Simulation summary

formula & space group & system & functional & energy in LDA above the mixture of its competing phases [meV per atom] \\
\hline
Hf$_9$Se & P$\bar{6}$m2, no. 187 & compare: mixture & LDA against the same mixture & 41 \\